Simulation summary

[r2SCAN on HSE06 geometries] α-Al2O3 [No. 167], Zr_Al–Mg_Al, charge +1, spin 1/2, about C1 symmetry, nucleus: O with 3 Al at 1.86 to 1.95 Å and 1 Mg at 2.10 Å, 2.71 Å from the atom with the most spin: quadrupolar coupling constant χ of oxygen-17 = 2.82 MHz, spin density integrated over the atom's Voronoi cell = 0.027 electrons